{"formula": "ordered Mg0.125Zn0.875O", "sg": "P3m1", "xc": "r2SCAN+rVV10", "volume [Å³ per atom]": 11.8}